1. As4 K7 Mn1 (No. 31): GGA-PBE calculated lowest unoccupied minus highest occupied band energy on the Brillouin-zone sampling grid (can exceed the band gap, 0 if smaller than 0.1 eV) 0.00 eV